When hexagonal AlNi5 [No. 189] is calculated with r2SCAN, the volume per atom is 10.8 Å³/atom.